First-principles data

Compound; Space group; System; Method; Remark; Eb,n (classical, CC diagram, q = 0 before capture) [eV]; Eb,p (classical, CC diagram, q = -1 before capture) [eV]
rhombohedral LaAlO3; R-3c; Mn on Al's site, net spin 4 μB at charge 0 and 5 μB at charge -1; HSE06; "from an extrapolated curve; such barriers missed their lab check, and real ones can be far lower"; 0.03; 0.97